Calculated properties

W3S4Se2, atomically thin sheet
functional: MS2
remark: doubtful
ionization potential: 5.36 eV